Formula	Space group	Case	Theory	Remark	Result
boron nitride	No. 194	+2% biaxial strain in the (0001) plane, other dimensions held	r2SCAN+rVV10	-	energy relative to the unstrained cell 23.84 meV/atom; mean in-plane stress, positive in tension 20.47 GPa
Ga2CoFe	No. 123	-2.4% uniaxial strain along [110]	MACE-MPA-0 (machine-learned potential)	-	energy relative to the unstrained cell 3.366 meV/atom; uniaxial stress, positive in tension -3.455 GPa
GeSiO4	No. 20	+3% biaxial strain in the (001) plane	revPBE+D3	-	energy relative to the unstrained cell 5.089 meV/atom; mean in-plane stress, positive in tension 1.976 GPa
layered lithium cobalt oxide	No. 166	+1% uniaxial strain along [0001]	vdW-DF-cx	-	energy relative to the unstrained cell 0.519 meV/atom; uniaxial stress, positive in tension 2.070 GPa
BiZrBaNaO6	No. 216	+2.4% biaxial strain in the (001) plane	PBE	-	energy relative to the unstrained cell 14.60 meV/atom; mean in-plane stress, positive in tension 6.455 GPa
Na3BiO4	Cmmm	-0.8% biaxial strain in the (001) plane	PBEsol	-	energy relative to the unstrained cell 0.925 meV/atom; mean in-plane stress, positive in tension -1.122 GPa
CaF2	P42/mnm	+1.2% biaxial strain in the (001) plane	PET-MAD-S 1.6+D3(BJ) (machine-learned potential)	-	energy relative to the unstrained cell 1.534 meV/atom; mean in-plane stress, positive in tension 1.244 GPa
Ge2STe	No. 6	+0.8% biaxial strain in the (001) plane	PBE	-	energy relative to the unstrained cell 0.628 meV/atom; mean in-plane stress, positive in tension 0.642 GPa
In4Se3S	No. 156	+1% biaxial strain in the (0001) plane	SevenNet-0+D3(BJ) (machine-learned potential)	-	energy relative to the unstrained cell 1.536 meV/atom; mean in-plane stress, positive in tension 0.825 GPa
TiHfGe2	No. 51	-2.4% uniaxial strain along [001]	PET-MAD-S 1.6 (machine-learned potential)	-	energy relative to the unstrained cell 3.455 meV/atom; uniaxial stress, positive in tension -2.638 GPa
PbZrBa2O6	No. 123	-1% uniaxial strain along [110]	PET-OMat-S+D3(BJ) (machine-learned potential)	-	energy relative to the unstrained cell 0.929 meV/atom; uniaxial stress, positive in tension -1.940 GPa
Mo3W5	No. 3	+3.38% shear strain between [001] and [010]	SevenNet-0 (machine-learned potential)	-	energy relative to the unstrained cell 1.168 meV/atom; shear stress 0.717 GPa
Sr2CdAlBi4	I-4m2	-1.5% biaxial strain in the (001) plane	CHGNet 0.3.0 (machine-learned potential)	doubtful: it relaxed to a cell whose proportions differ from the given one's by over 8%	energy relative to the unstrained cell 1.778 meV/atom; mean in-plane stress, positive in tension -0.663 GPa
Ti3InN	Pm-3m	+2.25% uniaxial strain along [110], other dimensions held	SevenNet-0+D3(BJ) (machine-learned potential)	-	energy relative to the unstrained cell 5.075 meV/atom; uniaxial stress, positive in tension 4.939 GPa
In2PAs	P-4m2	-2% uniaxial strain along [001]	LDA	-	energy relative to the unstrained cell 1.659 meV/atom; uniaxial stress, positive in tension -1.004 GPa
FeNi4	C2/m	+1.6% uniaxial strain along [100]	CHGNet 0.3.0 (machine-learned potential)	-	energy relative to the unstrained cell 1.194 meV/atom; uniaxial stress, positive in tension 2.319 GPa
zirconium nitride	No. 194	+1.6% biaxial strain in the (0001) plane, other dimensions held	PET-OMAD-S (machine-learned potential)	-	energy relative to the unstrained cell 10.03 meV/atom; mean in-plane stress, positive in tension 8.314 GPa
Zr2Br3Cl5	No. 1	+1% biaxial strain in the (001) plane	PET-MAD-S 1.6+D3(BJ) (machine-learned potential)	-	energy relative to the unstrained cell 0.488 meV/atom; mean in-plane stress, positive in tension 0.262 GPa
TiTaC2	R-3m	+1% biaxial strain in the (0001) plane	SevenNet-0 (machine-learned potential)	-	energy relative to the unstrained cell 2.645 meV/atom; mean in-plane stress, positive in tension 3.939 GPa
SnSi5	No. 44	-3% biaxial strain in the (001) plane	PBEsol	-	energy relative to the unstrained cell 18.73 meV/atom; mean in-plane stress, positive in tension -4.544 GPa
Zn3MgO4	No. 156	-0.5% biaxial strain in the (11-20) plane	rigid-ion Morse (force field)	-	energy relative to the unstrained cell 0.260 meV/atom; mean in-plane stress, positive in tension -0.693 GPa
Si7C	P3m1	-1.6% uniaxial strain along [11-20]	PW91	doubtful: it includes the strain energy of another functional's geometry	energy relative to the unstrained cell 2.302 meV/atom
gamma-GaSe	R3m	+2% biaxial strain in the (0001) plane	PET-OMAD-S+D3(BJ) (machine-learned potential)	-	energy relative to the unstrained cell 6.271 meV/atom; mean in-plane stress, positive in tension 2.136 GPa
ZnHg6SeTe6	No. 160	-1% biaxial strain in the (0001) plane	PET-OMAD-S (machine-learned potential)	-	energy relative to the unstrained cell 1.476 meV/atom; mean in-plane stress, positive in tension -0.715 GPa
Bi2Sb2Se3Te3	No. 6	+3% shear strain between [100] and [010]	LDA	-	energy relative to the unstrained cell 2.633 meV/atom; shear stress 0.959 GPa
BaCo2Bi2O	P4/mmm	-2.25% biaxial strain in the (001) plane, other dimensions held	MACE-MPA-0 (machine-learned potential)	-	energy relative to the unstrained cell 10.88 meV/atom; mean in-plane stress, positive in tension -3.233 GPa
W3Mo2	C2/m	-2% biaxial strain in the (010) plane	PET-OMAD-S (machine-learned potential)	-	energy relative to the unstrained cell 17.38 meV/atom; mean in-plane stress, positive in tension -9.347 GPa
MoWS3Se	No. 156	+2.25% shear strain between [1-100] and [11-20]	PBE+D3(BJ)	-	energy relative to the unstrained cell 2.551 meV/atom; shear stress 2.023 GPa
stannite Cu2CdSnS4	I-42m	-1.2% biaxial strain in the (001) plane	r²SCAN	-	energy relative to the unstrained cell 1.568 meV/atom; mean in-plane stress, positive in tension -0.937 GPa
Fe2LaSrO6	No. 123	-1% uniaxial strain along [001]	MACE-MPA-0 (machine-learned potential)	-	energy relative to the unstrained cell 0.725 meV/atom; uniaxial stress, positive in tension -1.934 GPa
ZnCd2MgO4	No. 156	+2.4% biaxial strain in the (10-10) plane	SevenNet-l3i5 (machine-learned potential)	-	energy relative to the unstrained cell 7.539 meV/atom; mean in-plane stress, positive in tension 3.434 GPa
Cd5PbS2Se4	No. 8	-1.5% uniaxial strain along [010]	r²SCAN	-	energy relative to the unstrained cell 0.936 meV/atom; uniaxial stress, positive in tension -0.607 GPa